According to DFT-r2SCAN, tetragonal YPd2Ag4 in I4/mmm, #139 has a lowest optical phonon at the zone centre (negative if imaginary) of 57.35 cm⁻¹. At the r2SCAN+rVV10 level, monoclinic ordered Sn0.25Ge0.75Se0.75Te0.25 in Pm, #6 (biaxial ε_∥ = -2.4%, (001) plane) shows a longest distance from Ge to its first shell of neighbours of 2.762 Å and a strain normal to the (001) plane of 1.151 %.